DFT results

Al2 Cu1 Ni1 Rh2 (Fmm2, orthorhombic) by vdW-DF (remark: doubtful: it includes the strain energy of another functional's geometry) -> E_mix (ref. RhCuAl and RhNiAl, both Fmmm) 22.03 meV atom⁻¹